Calculated properties

1. Zr3N2S (P63/mmc, No. 194): MACE-MPA-0 (machine-learned potential) bulk modulus 204 GPa
2. Sr2HfPtO6 (C2/m), -1.5% biaxial strain in the (001) plane: DFT (r2SCAN) static permittivity 17
3. BaCdIn3 (I-4m2, No. 119), uniaxial strain ∥ [100]: -2%: hybrid DFT (HSE06) volume 29 Å³ per atom
4. Ti8Mo2NiPt (I4/mmm, No. 139): DFT (r2SCAN) volume 16 Å³ per atom
5. Li2ScGaTe4 (I-4, No. 82): DFT (LDA) energy of formation -0.8 eV per atom
6. ordered GaP0.5As0.5 (P3m1, No. 156), (0001) plane strained biaxially by -1%: GFN1-xTB (tight binding) energy relative to the unstrained cell 2.127 meV/atom, mean in-plane stress, positive in tension -1.498 GPa
7. Ta3Mo5 (C2, No. 5): DFT (PBEsol) (remark: without LO-TO splitting) top optical phonon 257 cm⁻¹
8. Ni3Sn4 (C2/m, No. 12), at 5 GPa: r2SCAN-L density of states within about 0.2 eV of the Fermi level 0.392 states/eV per atom
9. CaGeN (P4/nmm, No. 129), uniaxial strain ∥ [001]: +3%: DFT (r2SCAN) volume 16 Å³ per atom
10. RbZn5 (P6/mmm, No. 191): rev-vdW-DF2 density of states within about 0.2 eV of the Fermi level 0.425 states/eV per atom
11. ScIr2RhB2 (Cmmm, No. 65): MS0 (remark: doubtful: it includes the strain energy of another functional's geometry) energy of formation -0.6 eV per atom
12. ordered FeAl1.5Ga0.5 (C2, No. 5): r2SCAN+rVV10 (remark: doubtful) mean electron mass 3.17 electron masses
13. BiSbGeO5 (Cm), +0.8% uniaxial strain along [001]: DFT (r2SCAN) lowest optical phonon at the zone centre (negative if imaginary) 19.72 cm⁻¹, mean electronic relative permittivity 4.699, long-wavelength refractive index (mean over directions) 2.168
14. SrZnSi (P63/mmc, No. 194), in the unit cell of BaZnSi: HISS density of states within about 0.2 eV of the Fermi level 0.144 states/eV per atom
15. TaNb4N5 (P-6m2): DFT (PBEsol) energy of formation -1.3 eV per atom
16. CaMg2Au2 (I4/mmm, No. 139): PET-MAD-S 1.6 (machine-learned potential) lowest optical phonon at the zone centre (negative if imaginary) 69.92 cm⁻¹